Simulation summary

With rev-vdW-DF2, we obtain for adsorbed CHNC(CH₃)NC on Ru(10-15) a shortest bond from adsorbate C to surface Ru of 1.97 Å, a shortest bond from adsorbate N to surface Ru of 2.07 Å, a longest C-N bond length within the adsorbate of 1.41 Å and a C-C bond length within the adsorbate of 1.49 Å.
Calculations on the splitting of surface-bound SiClF₃ into surface-bound SiClF₂ and one fluorine adatom on the nickel/silicon-terminated (010) face of NiSi (b the shortest axis, c the longest) with harmonic transition-state theory on RPBE//rev-vdW-DF2 (remark: the reactant is unbound in this method, so this means little) yield a log10 of the forward rate constant in s⁻¹ (200 °C) of 1.3, a log10 of the forward rate constant in s⁻¹ (300 °C) of 3.2 and a log10 of the forward rate constant in s⁻¹ (400 °C) of 4.5.
With ωB97M-V//ωB97X-D3(BJ), we obtain for the gas-phase dissociative electron attachment e⁻ + InCl3(NHMe2) → InCl2(NHMe2)⁻ + Cl (remark: not checked against measurements) a thermochemical threshold energy at 0 K of 1.42 eV.
With GGA-PBEsol, we obtain for polar orthorhombic (Pca21) ZrO2 with Sc on 6.25% of the cation sites and compensating vacancies on 1.56% of the O sites ((001) film at -2% biaxial strain, one quasi-random Zr30Sc2O63 cell, uniform polarization reversal through the tetragonal structure) (remark: the same calculation in r2SCAN+rVV10 missed its lab check; real films switch at far lower fields) an intrinsic coercive field from the path's steepest slope (forward) of 7.9 MV/cm and an intrinsic coercive field from the path's steepest slope (backward) of 7.6 MV/cm.
With BEEF-vdW on rev-vdW-DF2 geometries, we obtain for an ordered monolayer of the sulfonic acid C4H10O3S (R-SO3H → RSO3* + ½ H2, R = butyl) on bare Co(0001) (4.76 molecules per nm², 1 per cell) (remark: not checked against measurements; uncertain by about 0.2 μB) a change in the ferromagnetic slab's spin moment on coating of 0.0 μB per molecule.
Calculations on the gas-phase reaction GeH3(OiPr) → GeH2(OiPr) + H with a collision-limit estimate on PBE0-D3(BJ) (remark: not checked against measurements) yield a log10 of an upper bound on the high-pressure rate constant in s⁻¹ (200 °C) of -19.7, a log10 of an upper bound on the high-pressure rate constant in s⁻¹ (300 °C) of -13.3 and a log10 of an upper bound on the high-pressure rate constant in s⁻¹ (400 °C) of -8.8.
Calculations on the reaction Ru(CO)3(tmm·H)* + H2 → Ru(CO)2(tmm·H)(H2)* + CO on amorphous TiO₂ surface with 4.1 OH groups per nm² after Ru(tmm)(CO)₃ reacts with O-H* to form O-Ru(CO)₃(tmm·H)* (1.46 nm² supercell, gas pressure 10 Pa) with transition-state theory on rev-vdW-DF2//r²SCAN+rVV10 (remark: not checked against measurements; a lower path may exist; one patch of a glass that a learned potential made; with estimated vibrations) yield a log10 of the rate constant of the reaction from the adsorbed state in s⁻¹ (250 °C) of -2.9.
Calculations on a Ge-on-Te substitution in paratellurite (TeO₂) with DD-RSH-CAM (remark: the host's gap may be too wide) yield a transition level above valence band (0/-2) of 3.21 eV and a transition level below conduction band (0/-2) of 1.72 eV.